Simulation summary

With r2SCAN, we obtain for Ta2YSi2 in I4/mmm an interband ε2 (0.5 eV) of 26, an interband ε2 (0.75 eV) of 19, an interband ε2 (1 eV) of 16, an interband ε2 (1.25 eV) of 19, an interband ε2 (1.5 eV) of 22 and an interband ε2 (2 eV) of 23.